First-principles data

Q: What does PBEsol ΔSCF on r²SCAN+rVV10 geometries give for an N atom (bonded to 3 Cu of the surface) of adsorbed atomic N on bare Cu(111) (coverage 1.14 per nm²)?
A: The core-level N 1s binding energy (from the Fermi level, calibrated to one measured line) is 396.01 eV.

Q: What does PBEsol ΔSCF on r²SCAN+rVV10 geometries give for an N atom (bonded to 2 C and Zr, and to Si of the surface) of intact adsorbed ZrCp(NMe2)3 on a-Si3N4 surface at coverages of 4.3 nm⁻² for NH2 and 4.3 nm⁻² for NH (coverage 0.86 per nm²) (remark: its lab check passed, but had no case like this; one small patch, and a learned potential made the glass; the surface is metastable, as it has a lower form; partly dissociated, with a bond stretched by over 18%; a bond of the surface opens)?
A: The core-level N 1s binding energy (from the vacuum level of the adsorbate-free surface, calibrated to one measured line) is 403.53 eV and the core-level N 1s binding-energy shift (relative to the substrate's own line) is 2.37 eV.

Task: estimate the LAK ΔSCF on r²SCAN geometries result for an N atom (bonded to 5 Ti at 2.04 to 2.15 Å; 3.5 Å from the defect's centre; in the electrode's outer plane) at Si on Hf's site (3.1 Å into the amorphous HfO2 from the electrode's outer plane) in a stack of amorphous HfO2 between TiN(001) electrodes with 5.2 more O per nm² (remark: atoms' shifts narrowly missed their lab check; one small model of the interface; the stack has a lower, rebuilt form).
Answer: core-level N 1s binding energy (from the Fermi level, calibrated to one measured line) 396.29 eV and core-level N 1s binding-energy shift (relative to the mean line inside the electrode without the defect) -0.95 eV

Task: estimate the r²SCAN ΔSCF on r²SCAN+rVV10 geometries result for an N atom (in C8H20HfN2; bonded to 2 C and Hf) of the adsorbed product of the step O-H* + O-Hf(NEt2)3* → (O)2Hf(NEt2)2* + HNEt2 (earlier: Hf(NEt2)4 binds at O-H and loses NEt2 as HNEt2) on hydroxylated monoclinic HfO2(-111), with 2.3 terminal OH and 2.3 bridging OH per nm² (coverage 0.76 per nm²) (remark: its lab check passed, but had no case like this; the product may have lower forms).
Answer: core-level N 1s binding energy (from the vacuum level of the adsorbate-free surface, calibrated to one measured line) 402.38 eV

Task: estimate the r²SCAN ΔSCF on r²SCAN+rVV10 geometries result for a surface N atom (bonded to H and Ga, and to Si of the adsorbate; accepting an H bond from N, donating an H bond to N; 0.1 Å above the adsorbate-free surface's top heavy atom) beside the adsorbed product of the step N-H* + SiMe3(NMe2) → N-SiMe3* + HNMe2 on GaN(10-10) surface with every topmost Ga capped by one NH2 and every topmost N by one H (coverage 1.01 per nm²) (remark: its lab check passed, but had no case like this; the product may have lower forms).
Answer: core-level N 1s binding energy (from the vacuum level of the adsorbate-free surface, calibrated to one measured line) 401.30 eV, core-level N 1s binding-energy shift (relative to the substrate's own line) 0.23 eV, initial-state part of the N 1s shift (relative to the substrate's own line) -0.73 eV and final-state (screening) part of the N 1s shift (relative to the substrate's own line) 0.96 eV

Q: What does RPBE ΔSCF on r²SCAN+rVV10 geometries give for an N atom (bonded to 2 C, and to Si and Ti of the surface) of intact adsorbed pyridine on pristine C54 TiSi2(001) (coverage 0.64 per nm²) (remark: its lab check passed, but had no case like this; the thin slab distorts; the surface is metastable, as it has a lower form)?
A: The core-level N 1s binding energy (from the Fermi level, calibrated to one measured line) is 398.78 eV.

Q: What does HSE06 ΔSCF on r²SCAN+rVV10 geometries give for an N atom (in C12H33N4Ti; bonded to 2 C and Ti; N-C 1.45 to 1.46 Å, N-Ti 1.90 Å; one of 2 alike) of reacted Ti(NEtMe)4 (turned into C12H33N4Ti (with H from the slab, on O)) on low-cristobalite SiO2 (101) facet terminated by single silanols at 4.9/nm² (coverage 0.61 per nm²) (remark: its lab check passed, but had no case like this; other products may be lower)?
A: The core-level N 1s binding energy (from the vacuum level of the adsorbate-free surface, calibrated to one measured line) is 402.99 eV.

Task: estimate the HSE06 ΔSCF on r²SCAN+rVV10 geometries result for a surface N atom (bonded to 4 Al; 0.1 Å below the adsorbate-free surface's top heavy atom) beside reacted NF3 (split into N (on N) and 3 × F (on Al)) on bare AlN(10-10) surface (coverage 1.08 per nm²) (remark: its lab check passed, but had no case like this; other products may be lower).
Answer: core-level N 1s binding energy (from the vacuum level of the adsorbate-free surface, calibrated to one measured line) 400.75 eV and core-level N 1s binding-energy shift (relative to the substrate's own line) -0.37 eV